Computed values

At the vdW-DF2 level, the (100) face of tetragonal SeTe4Zn5 [No. 119] (4.2 Å thick film) shows a CBM depth below vacuum of 3.9 eV.
According to hybrid DFT (HSE06), an ultrathin sheet of I6InY has an a-axis length of 7.546 Å and a thickness between the outermost atoms of 3.444 Å.
At the DD-r2SCANH level, O-site N (site 1 of 2) in rhombohedral La3O6Y [No. 148] (1 in every 24 substituted) shows a calculated maximum bandgap in the neighbourhood of the Fermi energy of 3.676 eV, a calculated highest occupied to lowest unoccupied eigenvalue gap of 3.676 eV, a net μ_spin per cell of 1 μB and a largest on-site spin moment of 0.792 μB.
At the rVV10 level, orthorhombic GaInS2Se [No. 36] shows a volume of 24 Å³/atom.